Within r²SCAN, IrP2O7 (P-1, no. 2) (at 300 K) is found to have a frequency below which phonons contribute 50% of κ_L in 100 nm grains of 76 1/cm and a frequency below which phonons contribute 90% of κ_L in 100 nm grains of 193 1/cm.

thiospinel CuCr2S4 was studied in r²SCAN, where its first moment of the normalized copper partial phonon density of states equals 151 1/cm, its first moment of the normalized chromium partial phonon density of states equals 213 1/cm and its first moment of the normalized sulfur partial phonon density of states equals 270 1/cm.

P-type carriers in InGa3N4 (P3m1, no. 156) was studied in HSE06 + spin-orbit coupling, where its maximum S²σ/τ at room temperature equals 11 ×10¹⁰ W/(m K² s), its maximum S²σ/τ at 600 K equals 21 ×10¹⁰ W/(m K² s) and its maximum S²σ/τ at 900 K equals 30 ×10¹⁰ W/(m K² s).

Within r2SCAN + spin-orbit coupling, p-type carriers in C26H32N4O8Zn (P-1, no. 2) (remark: The holes are so heavy that they may hop rather than move in bands, which the calculation assumes) is found to have a thermopower S with 1e+18 carriers/cm³ at room temperature of 696 uV/K, a thermopower S with 1e+19 carriers/cm³ at room temperature of 497 uV/K, a thermopower S with 1e+20 carriers/cm³ at room temperature of 297 uV/K and a thermopower S with 1e+21 carriers/cm³ at room temperature of 71 uV/K.